Calculated properties

We ran HSE06 ΔSCF on r2SCAN+rVV10 geometries on a surface O atom (bonded to H and Si, and to Si of the adsorbate; 3.2 Å below the adsorbate-free surface's top heavy atom) beside intact adsorbed SiF2 on α-cristobalite SiO2(101) with 2.4 OSiMe3 and 2.4 OH per nm² (coverage 0.61 per nm²) (remark: its lab check passed, but had no case like this; one of several forms of this termination; at best metastable, as a reacted form is lower) and found that its core-level O 1s binding energy (from the vacuum level of the adsorbate-free surface, calibrated to one measured line) is 538.91 eV and its core-level O 1s binding-energy shift (relative to the substrate's own line) is 1.68 eV. When the reaction N-Ta(NH2)(NMe2)3* + NH3 → N-Ta(NH2)2(NMe2)2* + HNMe2 (co-reactant's ligand exchange; following N-H* + Ta(NMe2)5 → N-Ta(NMe2)4* + HNMe2 and then N-Ta(NMe2)4* + NH3 → N-Ta(NH2)(NMe2)3* + HNMe2; the grafted Ta is bonded to one NH of the surface) on β-phase Si3N4(0001) at coverages of 6.0 NH2 nm⁻² and 6.0 NH nm⁻² (1.50 nm² cell) is calculated with transition-state theory on rev-vdW-DF2//r2SCAN+rVV10 (remark: r2SCAN+rVV10 missed its lab check on barriers), the log10 of the rate of crossing the barrier in s⁻¹ (from the gas at 1 Torr, per free site, 100 °C) is -3.2, the log10 of the rate of crossing the barrier in s⁻¹ (from the gas at 1 Torr, per free site, 200 °C) is -2.2, the log10 of the rate of crossing the barrier in s⁻¹ (from the gas at 1 Torr, per free site, 300 °C) is -1.5, the log10 of the rate of crossing the barrier in s⁻¹ (from the gas at 1 Torr, per free site, 400 °C) is -0.9, the log10 of the rate constant of crossing the barrier in s⁻¹ (from the adsorbed state, 100 °C) is 4.0 and the log10 of the rate constant of crossing the barrier in s⁻¹ (from the adsorbed state, 200 °C) is 5.9. When the reaction OH* + H2O2 → OOH* + H2O (surface group's replacement) on hydroxylated m-HfO2(-111) (2.3 terminal OH nm⁻², 2.3 bridging OH nm⁻²) (1.31 nm² cell) is calculated with r2SCAN+rVV10 (remark: not checked against measurements; includes a rearrangement of the surface; the reference surface relaxed to a lower form; the surface rearranged as it relaxed), the adsorption energy before reaction (negative if bound) is -1.60 eV. When the aqueous conversion of [Zr(C4H4O4)(OH)2(H2O)2] (octahedral, singlet, ligand bound by 2 carboxyl O) to [Zr(C4H5O4)(OH)3(H2O)3] (capped octahedral, singlet, ligand bound by 1 carboxyl O, protonated at carboxyl O) (balanced by liquid water; ligand, in any protonation state: succinate) is calculated with ωB97M-V/SMD//B3LYP-D4 with 12 explicit outer waters and a learned potential's vibrations (remark: not checked against measurements; unsure by about 10 kJ/mol), the standard Gibbs energy change at 25 °C is 23.0 kJ/mol. We ran rev-vdW-DF2 on the reaction Zr(MeCp)* → Zr* + (MeCp)* on Al-terminated D023-ZrAl3(110) and found that its Zr-C distance in the transition state (breaking bond) is 3.85 Å, its magnitude of the transition state's imaginary frequency (rigid slab) is 48 cm-1, its net Bader charge on the adsorbate in the transition state is -0.07 e and its zero-point correction to the forward barrier is -0.06 eV. We ran DD-PBE0 on HSE06 geometries on the Hf_In–Zn_Ga pair in ZnGaInO4 (space group #10) (Ga and Zn ordered in rows, charge +1, spin 1/2, on the In site with 6 O at a mean 2.19 Å, about Cs symmetry, nucleus: In with 6 O at 2.15 to 2.25 Å, 3.14 Å from the atom with the most spin) (remark: the isotropic part lacks core polarization) and found that its isotropic ¹¹⁵In hyperfine coupling a is -12.5 MHz and its axial ¹¹⁵In hyperfine coupling b (A∥ = a + 2b) is -0.43 MHz. When the Hf_Al defect in AlN (charge -1, spin 1, about Cs symmetry, nucleus: Al with 4 N at 1.90 to 1.94 Å, 2.9 Å from the atom with the most spin, mean of 2 alike) is calculated with DD-PBE0 on HSE06 geometries (remark: the ground state is unsure; the isotropic part lacks core polarization), the isotropic ²⁷Al hyperfine coupling a is 9.29 MHz and the axial ²⁷Al hyperfine coupling b (A∥ = a + 2b) is 5.01 MHz. When the reaction CHCCCHCO* → CHCCCH* + CO* on Rh(100) is calculated with rev-vdW-DF2 (remark: this method missed its lab check), the activation barrier from the adsorbed reactant is 0.58 eV. When Ti(NMe2)4 adsorbed on Si0.5Ge0.5(100), with OH on each dimer's Si and H on its Ge, on alternate sides of the row (coverage 0.82 per nm², intact) is calculated with RPBE-D3//r2SCAN+rVV10 (remark: not checked against measurements; one random arrangement of the alloy), the adsorption energy (negative if bound) is -1.01 eV. When the reaction AlCpCl2* → AlCpCl* + Cl* on Al/Cu-terminated η2-CuAl(001) (axes b < c < a) is calculated with rev-vdW-DF2 (remark: this method missed its lab check; the top lies below the separated reactants or products), the activation barrier from the adsorbed reactant is 0.31 eV and the energy of the transition state relative to the gas-phase reactant is -1.96 eV. When the Sr_Hf–W_Hf pair in ordered Hf0.5Zr0.5O2 (space group #7) (polar orthorhombic phase, Hf and Zr in alternate (001) planes, charge +1, spin 1/2, about C1 symmetry, nucleus: O with 1 Hf at 2.08 Å, 1 O at 2.08 Å, 1 Zr at 2.10 Å and 1 Sr at 2.32 Å, with the most spin) is calculated with r2SCAN on HSE06 geometries (remark: this charge is never the stable one; in a test radical the isotropic part was over 25% off the all-electron value), the isotropic ¹⁷O hyperfine coupling a is -85.6 MHz and the axial ¹⁷O hyperfine coupling b (A∥ = a + 2b) is -91.3 MHz. We ran RPBE ΔSCF on r2SCAN+rVV10 geometries on a Cl atom (bonded to Sn, and to Ti of the surface; one of 4 alike) of intact adsorbed SnCl4 on clean (100)-oriented TiN surface (coverage 0.86 per nm²) (remark: not checked against measurements) and found that its core-level Cl 2p3/2 binding-energy shift (relative to Cl bonded to Sn in gaseous SnCl4, after adding the adsorbate-free surface's work function) is -4.65 eV. When an ordered monolayer of the carboxylic acid C19H38O2 (R-COOH → RCOO* + H*, R = octadecyl, H* on a surface anion) on unfunctionalized RuO2(110) (3.4 molecules per nm², 2 per cell) is calculated with rev-vdW-DF2 (remark: this kind of calculation missed its lab check; r2SCAN+rVV10's magnetism here may be an artefact; without spin, though the layer may be magnetic), the monolayer thickness (from the uncoated surface's top atom to the molecules', not counting H) is 15.4 Å. When monoclinic (P21/c) ZrO2 with Ga on 6.25% of the cation sites and compensating vacancies on 1.56% of the O sites (clamped to the polar phase's (111) plane at +1% biaxial strain, in its own lowest orientation, one quasi-random Zr30Ga2O63 cell) is calculated with GGA-PBEsol (remark: not checked against measurements), the energy relative to the polar Pca21 film is 27.9 meV per formula unit. We ran r2SCAN+rVV10 on the reaction O-H* + TiCl4 → O-TiCl3* + HCl (first ligand exchange) on OH-terminated amorphous Al2O3 (7.2 OH/nm²) (1.11 nm² cell) (remark: one patch of a glass that a learned potential made) and found that its zero-point correction to the adsorption energy before reaction is 0.06 eV. When an O atom (bonded to 2 Ga and 2 Zn at 1.88 to 2.11 Å) in a-GaZnO (Ga:Zn = 2:1) (defect-free, quenched sample 6) is calculated with r2SCAN with semicore states (remark: such values missed their lab check; a learned potential made the glass), the quadrupole coupling C_Q of ¹⁷O is 2.11 MHz. We ran r²SCAN on a Ti atom (bonded to 1 H at 2.04 Å, 3 N at 2.07 to 2.10 Å and 2 O at 2.16 to 2.38 Å; bonded to the added H; in the electrode's outer plane that the polarization points away from) at H on O's site (1.2 Å outside the electrode's outer plane that the polarization points away from) in a stack of orthorhombic Hf0.5Zr0.5O2 between TiN(111) electrodes with 5.6 more O per nm² (remark: one small model of the interface; the oxide has a head-to-head domain wall) and found that its Bader charge of Ti (ground state) is 1.65 e. When gaseous Nb(SH)3 (name: tris(sulfanyl)niobium) is calculated with G0W0@ωB97X-D3(BJ)//ωB97X-D3(BJ) (remark: not checked against measurements), the binding energy of occupied level 1 (counted from the highest, with levels of like energy grouped) is 8.0 eV, the binding energy of occupied level 2 (counted from the highest, with levels of like energy grouped) is 8.1 eV, the binding energy of occupied level 3 (counted from the highest, with levels of like energy grouped) is 9.7 eV, the binding energy of occupied level 4 (counted from the highest, with levels of like energy grouped) is 10.1 eV, the binding energy of occupied level 5 (counted from the highest, with levels of like energy grouped) is 10.5 eV and the binding energy of occupied level 6 (counted from the highest, with levels of like energy grouped) is 10.9 eV. When an individual F atom on the (110) surface of Al is calculated with RPBE (remark: the same calculation in r2SCAN+rVV10 missed its lab check on barriers), the hopping diffusion barrier in the easiest direction is 0.284 eV and the hopping diffusion barrier in the second easiest direction is 0.552 eV. We ran r2SCAN ΔSCF on r2SCAN+rVV10 geometries on a C atom (bonded to H and 2 C, and to Mo of the surface; C-C 1.43 to 1.46 Å, C-surface Mo 2.21 Å; one of 2 alike) of intact adsorbed benzaldehyde on adsorbate-free Mo (110) facet (coverage 0.89 per nm²) (remark: not checked against measurements) and found that its core-level C 1s binding-energy shift (relative to C bonded to H and 2 C in gaseous benzaldehyde, C-C 1.38 to 1.39 Å, after adding the adsorbate-free surface's work function) is -2.12 eV, its initial-state part of the C 1s shift (relative to C bonded to H and 2 C in gaseous benzaldehyde, C-C 1.38 to 1.39 Å, after adding the adsorbate-free surface's work function) is 0.74 eV and its final-state (screening) part of the C 1s shift (relative to C bonded to H and 2 C in gaseous benzaldehyde, C-C 1.38 to 1.39 Å, after adding the adsorbate-free surface's work function) is -2.86 eV. When a free-standing 0.61 nm diameter [10-10] nanowire of Ni2Al3 (space group P-3m1) (15 atoms per repeat, as Al9Ni6, 300 K, current along the wire) is calculated with r²SCAN (remark: not checked against measurements), the ballistic conductance (Fermi level shifted by -0.2 eV) is 4.53 G₀, the ballistic conductance (Fermi level shifted by -0.1 eV) is 2.89 G₀, the ballistic conductance (Fermi level shifted by +0.1 eV) is 2.69 G₀ and the ballistic conductance (Fermi level shifted by +0.2 eV) is 3.87 G₀. We ran r2SCAN molecular dynamics on the recoil ejection of F from the surface of initially bare Ge(100), with buckled dimers (p(2×2)), then modified (added F: 1.6 per nm²) (kick along the outward normal to the F atom, which has 1 F-Ge bond to the surface and is outermost, 1.28 nm² cell at 0 K, one trajectory after a recoil of 5.173 eV) and found that its gain in potential energy (at 7.8 fs) is 1.32 eV, its gain in potential energy (at 17.3 fs) is 2.68 eV, its gain in potential energy (at 27.1 fs) is 3.39 eV, its gain in potential energy (at 41.23 fs) is 3.87 eV and its gain in potential energy (at 57.56 fs) is 4.15 eV. We ran HSE06 on r2SCAN geometries on Si-site Be in the core of the 90° Si-core Shockley partial in SiC (space group #216) (Burgers vector 1/6⟨112⟩, line along ⟨110⟩, glide plane (111), core structure: glide set, with the double-period reconstruction, one defect per 12.3 Å of line) (remark: the same calculation in r2SCAN missed its lab check in Si) and found that its binding energy to the dislocation (positive if they attract, Fermi level at mid-gap, charge 0 at the core and -1 in the bulk) is 3.06 eV and its binding energy to the dislocation (positive if they attract, charge 0) is 3.92 eV. We ran HSE06 on r2SCAN geometries on a Zn atom (neighbours O at 1.98, 2.01, 2.09 and 2.28 Å; H at 1.74 Å; nearest metal Ga at 3.19 Å; 1.74 Å from the defect) at an O vacancy with one H 2.8 Å away (charge 0; as H on metal; the missing O was bonded to 1 In, 1 Ga and 2 Zn; the metals nearest to the vacant site are Ga at 2.0 Å, In at 2.0 Å, Zn at 2.2 Å, Zn at 2.5 Å and In at 3.6 Å) in a-In–Ga–Zn–O with cation ratio In:Ga:Zn = 3:2:1 (remark: not checked against measurements; a learned potential made the glass; it may ionize in a larger cell; the isotropic part lacks core polarization; this form is never the stable one in HSE06) and found that its isotropic ⁶⁷Zn hyperfine coupling is -15.2 MHz, its principal ⁶⁷Zn hyperfine value (smallest in size) is -12.7 MHz, its principal ⁶⁷Zn hyperfine value (middle in size) is -15.2 MHz and its principal ⁶⁷Zn hyperfine value (largest in size) is -17.8 MHz. We ran CCSD(T)//ωB97X-D3(BJ) on the gas-phase dissociation ZrCl4(NCMe) → ZrCl3(NCMe) + Cl (NCMe: acetonitrile) (remark: not checked against measurements) and found that its bond dissociation energy at 0 K is 4.56 eV. We ran r²SCAN on a Ga atom (bonded to 4 O; 2.02 Å from the defect) at an O vacancy (charge +2; the missing O was bonded to 3 Ga; nearest metals Ga at 1.5 Å, Ga at 2.0 Å, Ga at 2.8 Å, Ga at 3.0 Å and Ga at 3.4 Å) in amorphous Ga-Zn oxide (Ga:Zn = 5:1) (remark: not checked against measurements; a learned potential made the glass; without the cell's charged background, about 0.2 eV higher per unit of positive charge; with the core hole its sign may differ) and found that its initial-state Ga 1s binding-energy shift (relative to its element's mean in the defect-free film) is -0.35 eV and its initial-state Ga 1s binding-energy shift (relative to the same atom without the defect) is -0.23 eV. When SiH3Cl on (CH3)3CN-precovered (2.4 nm⁻²) Si-terminated tetragonal MoSi2(112) (1.65 nm² cell) is calculated with r2SCAN+rVV10//rev-vdW-DF2 (remark: the same calculation in rev-vdW-DF2 missed its lab check on clean surfaces), the adsorption energy (negative if bound) is -0.34 eV. When a C atom (bonded to 3 H and S) of intact adsorbed MeSH on surface-hydroxylated m-ZrO2(-111) (4.5 OH_br/nm²) (coverage 0.75 per nm²) is calculated with HSE06 ΔSCF on r2SCAN+rVV10 geometries (remark: its lab check passed, but had no case like this; at best metastable, as a reacted form is lower), the core-level C 1s binding energy (from the vacuum level of the adsorbate-free surface, calibrated to one measured line) is 290.59 eV. We ran ωB97M-V/SMD//B3LYP-D4 on the aqueous oxidation of the Si-Si bond of Si(OH)3-SiH2BH3⁻ (a cluster model of boron-doped silicon) by HO2⁻ (3 further explicit waters, etchant at 1 mol/L, multistep oxidation) (remark: this method missed its lab check; continuum solvation is poor at so high a charge) and found that its Gibbs energy of the reactant complex relative to the separated reactants (25 °C) is 6.7 kJ/mol, its Gibbs energy of the first transition state relative to the separated reactants (Si-O forms, 25 °C) is 50.5 kJ/mol, its Gibbs energy of the intermediate relative to the separated reactants (adduct, 25 °C) is 26.4 kJ/mol, its Gibbs energy of the second transition state relative to the separated reactants (Si-O forms, Si-Si breaks, O-O breaks and H transfer, 25 °C) is 52.5 kJ/mol and its Gibbs energy of the product complex relative to the separated reactants (25 °C) is -549.7 kJ/mol. When the F_i defect in ordered Ga0.875Al0.125As (space group #216) (an ordered alloy) is calculated with r2SCAN with HSE06 band edges (remark: a lower state may be missing; a charge may not be stable; a further charge may be stable), the highest stable charge is 1 e and the lowest stable charge is -1 e. When the S_i defect in Ni3Si (space group #221) (most stable site, S next to 6 Ni and 2 Si, S taken from H2S with release of H2) is calculated with r2SCAN+rVV10 on rescaled r2SCAN geometries (remark: not checked against measurements; the small cell strains the interstitial, raising its energy), the solution energy (without zero-point energy) is 4.35 eV and the solution energy (with zero-point energy from r2SCAN) is 4.28 eV. We ran optB88-vdW//rev-vdW-DF2 on the reaction NiCp(NO)* → Ni(NO)* + (Cp)* on Si-terminated NiSi2(111) precovered with 7.8 Cl per nm² (1.15 nm² cell) (remark: the same calculation in rev-vdW-DF2 missed its lab check on clean surfaces' barriers; the surface itself rearranges; the layer rearranges into a higher form than its reference, and a lower one may exist; any barrier to entering the layer is left out; only an estimate, as no saddle converged) and found that its energy of the transition state relative to the gas-phase reactant is 0.42 eV.